DFT results

Al2GeO5 (space group Cmcm), (001) surface, 14.2 Å film
functional: PBEsol
specific surface energy: 1.55 J/m^2

WAl5 intermetallic (space group C2/c, #15), Mo substituting for W (Mo_{W}), 1 in 6
functional: r2SCAN
length of lattice vector a: 8.482 angstrom
b-axis lattice constant: 4.896 angstrom
unit-cell parameter c: 9.188 angstrom
mean distance between the dopant and its 12 nearest neighbours: 2.771 angstrom
change in cell volume per atom: 0.023 %

calcium yttrium nickel arsenide (CaYNi2As2) (space group P-3m1, #164), La substituting for Ca (La_{Ca}), 1 in 4
functional: r2SCAN
N(E) within ~0.4 eV of E_F: 0.466 states/eV per atom

La5LuO9 (space group P3m1), neutral O vacancy (site 7 of 9), 45-atom cell, from the pure elements
functional: HSE06
remark: doubtful: it includes the strain energy of another functional's geometry
E_form: 6.71 eV

K2OsO2Cl4 (space group I4/mmm), (101) surface, 5.4 Å film
functional: PBEsol
specific surface energy: 0.07 J/m^2

Fe4AsPO11 (space group P1, #1)
functional: PBEsol
remark: not the ground state
ΔH_f: -1.42 eV/atom

niobium chromium gallium carbide (NbCrGaC) (space group P63mc, #186), (11-20)-oriented surface, 7.5 Å film
functional: r2SCAN
N(E) within ~0.2 eV of E_F: 0.525 states/eV per atom
near-E_F spin polarization: 32.29 %
max. atomic spin moment m_s: 2.696 μ_B

PdTeSe (space group P21/m, #11), (010)-oriented surface, 5.9 Å film
functional: HSE12s
N(E) within ~0.2 eV of E_F: 0.346 states/eV per atom

MoWSeTe3, isolated sheet
functional: r2SCAN
remark: doubtful
electron affinity χ: 4.02 eV

LaAuS2 (space group Pmma), (001) surface, 5.8 Å film
functional: HISS
electron affinity χ: 2.97 eV

calcium magnesium sulfide (Ca5MgS6) (space group C2/m, #12), (010)-oriented surface, 11.8 Å film
functional: GW (G₀W₀@r2SCAN)
calculated minimum direct band gap: 4.234 eV

Y5Ir4In intermetallic (space group P4/mmm, #123), (110)-oriented surface, 9.4 Å film
functional: rev-vdW-DF2
WF: 3.83 eV

Ga3In3PAs5 (space group Pm, #6), Ge substituting for In (Ge_{In}) (next to 2 As and 2 P), 1 in 6
functional: PET-OMat-S (machine-learned potential)
energy of substitution: 0.85 eV

potassium tetrafluoroargentate(III) (KAgF4) (space group I4/mcm, #140), Hg substituting for Ag (Hg_{Ag}), 1 in 4
functional: HLE17
total magnetic moment per cell: 1.002 μ_B
max. atomic spin moment m_s: 0.241 μ_B

silver aluminum telluride (Ag2AlTe3) (space group Cc, #9), (010)-oriented surface, 13.3 Å film
functional: HSE06
remark: doubtful: it includes the strain energy of another functional's geometry
specific surface energy: 0.35 J/m^2

Ba6NO3F2 (space group C2/m), (010) surface, 11.7 Å film
functional: r2SCAN
WF: 2.39 eV

D019 InNi3, Al substituting for In (Al_{In}), 1 in 6
functional: PET-OMat-S (machine-learned potential)
energy of substitution: -1.19 eV

ThSi2-type yttrium disilicide, (110)-oriented surface, 11.1 Å film
functional: r2SCAN
mean distance to the closest neighbouring atom: 2.573 angstrom
separation of the film's two opposite outermost atomic planes: 9.959 angstrom
shortest nearest-neighbor distance: 2.357 angstrom

Hg3MgSTe3 (space group Amm2, #38)
functional: AM05
remark: doubtful: it includes the strain energy of another functional's geometry
ΔH_f: -0.28 eV/atom

CsCl-type CoTi, Cr substituting for Ti (Cr_{Ti}), 1 in 16
functional: r2SCAN+rVV10
energy of substitution: 0.67 eV

scandium palladium germanide (ScPd5Ge2) (space group Immm, #71)
functional: optB88-vdW
N(E) within ~0.4 eV of E_F: 0.463 states/eV per atom

B2 PdCu (space group Pm-3m), Ge substituting for Pd, 1 in 16
functional: r2SCAN
remark: doubtful
N(E) within ~0.4 eV of E_F: 0.545 states/eV per atom

VNbO4 (space group P-421m), (100) surface, 7.0 Å film
functional: vdW-DF
remark: doubtful: it includes the strain energy of another functional's geometry
specific surface energy: 1.14 J/m^2

CaRhSn2 intermetallic (space group Cmcm, #63), (001)-oriented surface, 14.9 Å film
functional: r2SCAN+SOC
WF: 4.11 eV

Heusler SnNi2Hf, (110)-oriented surface, 4.4 Å film
functional: HSE06
remark: doubtful: it includes the strain energy of another functional's geometry
specific surface energy: 1.70 J/m^2

GaRbPH (space group P3m1, #156), (11-20)-oriented surface, 5.9 Å film
functional: MS1
remark: doubtful: it includes the strain energy of another functional's geometry
specific surface energy: 0.37 J/m^2

LuCu6O8 (space group I4/mmm), Se substituting for O, 1 in 16
functional: BEEF-vdW
N(E) within ~0.4 eV of E_F: 0.461 states/eV per atom

MoIr5 intermetallic (space group C2/m, #12)
functional: HSE12+SOC
N(E) within ~0.2 eV of E_F: 0.482 states/eV per atom

AcCN2F (space group P21/m)
functional: mBEEF
CBM effective mass: 0.99 m_e

perovskite zinc metagermanate (space group Pnma, #62), (100)-oriented surface, 10.1 Å film
functional: MS-B86bl
remark: doubtful: it includes the strain energy of another functional's geometry
specific surface energy: 0.75 J/m^2

barium copper hafnium selenide (BaCu2HfSe4) (space group I222, #23)
functional: PBEsol
ΔH_f: -0.96 eV/atom

calcium tin telluride (CaSn2Te3), (001)-oriented slab, about 13 Å thick ({110} on the underlying cubic axes), with Se for the outermost Te
functional: optB88-vdW
electron affinity χ: 4.48 eV